With RPBE, we obtain for BaIn2 (P4/nmm) (-4.5% uniaxial strain along [110]) (remark: doubtful) an energy relative to the unstrained cell of 10.00 meV/atom.
With PET-MAD-S 1.6 (machine-learned potential), we obtain for monoclinic Si4C3Ge (Pm, #6) (+2% biaxial strain parallel to (001)) an energy relative to the unstrained cell of 11.54 meV/atom and a mean in-plane stress, positive in tension of 7.117 GPa.
With CHGNet 0.3.0+D3(BJ) (machine-learned potential), we obtain for monoclinic SiBr3 (C2/m, #12) (shear strain of +3.38% between the [100] and [010] directions) an energy relative to the unstrained cell of 0.356 meV/atom and a shear stress of 0.112 GPa.
Calculations on cubic ordered Mg0.75Zn0.25O (Pm-3m, #221) (shear strain of +2.25% between the [001] and [110] directions) with DFT-PBEsol yield an energy relative to the unstrained cell of 1.906 meV/atom and a shear stress of 2.885 GPa.
Calculations on orthorhombic TiSi2O6 (C222, #21) (under uniaxial strain of -0.8% in the [010] direction) with PET-OMat-S (machine-learned potential) yield an energy relative to the unstrained cell of 0.264 meV/atom and a uniaxial stress, positive in tension of -0.642 GPa.
Calculations on trigonal ordered Mg0.5Cd0.5Se (P3m1, #156) (-0.75% biaxial strain parallel to (11-20)) with PET-OMat-S (machine-learned potential) yield an energy relative to the unstrained cell of 0.650 meV/atom and a mean in-plane stress, positive in tension of -0.487 GPa.
Calculations on K2S3 (Cmc21) (-3% biaxial strain in the (001) plane) with PET-OMAD-S (machine-learned potential) yield an energy relative to the unstrained cell of 6.612 meV/atom and a mean in-plane stress, positive in tension of -1.334 GPa.
With PET-OMat-S (machine-learned potential), we obtain for tetragonal CaCdSn2 (P4/mmm, #123) (+1.2% biaxial strain parallel to (001)) an energy relative to the unstrained cell of 1.793 meV/atom and a mean in-plane stress, positive in tension of 0.844 GPa.